Simulation summary

Calculations on an O atom (bonded to 1 Ga and 2 Zn; 3.74 Å from the defect) at interstitial H (charge -1; as a hydroxyl; nearest metals Ga at 2.3 Å, Ga at 2.6 Å, In at 2.9 Å, Ga at 2.9 Å and Zn at 3.0 Å) in melt-quenched amorphous InGaZnO$_{4}$ (quench rate 270 K/ps) with r²SCAN (remark: such values missed their lab check; a learned potential made the glass; metals trap two of the electrons, and in HSE06 such forms are almost never as stable as charge +1; includes a lasting rearrangement of the glass) yield a nuclear quadrupole coupling constant C_Q of ¹⁷O of 4.92 MHz and an EFG asymmetry parameter η of 0.62.